Al4TiO8 in C2/m; HSEsol; VRH shear modulus G: 106.5 GPa; E_VRH: 270.2 GPa; max. Γ phonon freq. (computed cell): 916.0 cm-1; Poisson's ratio (Voigt–Reuss–Hill average): 0.269; vL (polycrystal): 9.619 km/s; polycrystalline transverse sound velocity: 5.411 km/s
Hg4S3Te in Cm; Stillinger-Weber (force field); VRH shear modulus G: 20.25 GPa; E_VRH: 54.63 GPa; Poisson's ratio (Voigt–Reuss–Hill average): 0.349; vL (polycrystal): 3.326 km/s; polycrystalline transverse sound velocity: 1.602 km/s; Debye temperature derived from elastic moduli: 178.7 K
Cr5Pt in Cmmm; PET-OMat-S (machine-learned potential); VRH shear modulus G: 85.22 GPa; E_VRH: 198.7 GPa; Poisson's ratio (Voigt–Reuss–Hill average): 0.166; vL (polycrystal): 4.667 km/s; polycrystalline transverse sound velocity: 2.954 km/s; Debye temperature derived from elastic moduli: 412.6 K
Ni2VPO7 in Cm; PBEsol; VRH shear modulus G: 58.59 GPa; E_VRH: 154.3 GPa; maximum local spin moment: 1.543 Bohr magnetons; Poisson's ratio (Voigt–Reuss–Hill average): 0.317; vL (polycrystal): 7.088 km/s; polycrystalline transverse sound velocity: 3.670 km/s
AlNbO4 in Cmmm; SevenNet-l3i5+D3(BJ) (machine-learned potential); VRH shear modulus G: 105.6 GPa; E_VRH: 272.3 GPa; Poisson's ratio (Voigt–Reuss–Hill average): 0.290; vL (polycrystal): 8.576 km/s; polycrystalline transverse sound velocity: 4.666 km/s; Debye temperature derived from elastic moduli: 707.8 K
SrMgInAl2 in Imm2; SevenNet-l3i5 (machine-learned potential); VRH shear modulus G: 16.63 GPa; E_VRH: 44.04 GPa; Poisson's ratio (Voigt–Reuss–Hill average): 0.324; vL (polycrystal): 4.144 km/s; polycrystalline transverse sound velocity: 2.115 km/s; Debye temperature derived from elastic moduli: 241.0 K
SrLa2Se2F4 in I4/mmm; SevenNet-0+D3(BJ) (machine-learned potential); VRH shear modulus G: 31.18 GPa; E_VRH: 80.56 GPa; second-order elastic constant C11: 113.7 GPa; second-order elastic constant C12: 40.66 GPa; second-order elastic constant C13: 45.59 GPa; second-order elastic constant C33: 91.20 GPa
HfAg2 in P4/nmm; LDA; VRH shear modulus G: 44.41 GPa; E_VRH: 120.8 GPa; second-order elastic constant C11: 189.7 GPa; second-order elastic constant C12: 105.6 GPa; second-order elastic constant C13: 137.1 GPa; second-order elastic constant C33: 159.1 GPa
Zn6S5O in Pm; MACE-MPA-0 (machine-learned potential); VRH shear modulus G: 30.84 GPa; E_VRH: 80.87 GPa; max. Γ phonon freq. (computed cell): 433.3 cm-1; E_mix (ref. ZnO and ZnS, both R3m): 54.39 meV atom⁻¹; Poisson's ratio (Voigt–Reuss–Hill average): 0.311; vL (polycrystal): 5.174 km/s
Sr2ThLi2S5 in C2/m; PBEsol; VRH shear modulus G: 29.08 GPa; E_VRH: 73.38 GPa; Poisson's ratio (Voigt–Reuss–Hill average): 0.262; vL (polycrystal): 4.578 km/s; polycrystalline transverse sound velocity: 2.601 km/s
Ba4PI5 in C2/m; PET-OMat-S (machine-learned potential); VRH shear modulus G: 6.84 GPa; E_VRH: 17.12 GPa; Poisson's ratio (Voigt–Reuss–Hill average): 0.252; vL (polycrystal): 2.263 km/s; polycrystalline transverse sound velocity: 1.304 km/s; Debye temperature derived from elastic moduli: 116.9 K
MgIn2S4 in P-42m; PBEsol; VRH shear modulus G: 17.86 GPa; E_VRH: 45.95 GPa; second-order elastic constant C11: 51.76 GPa; second-order elastic constant C12: 36.22 GPa; second-order elastic constant C13: 26.70 GPa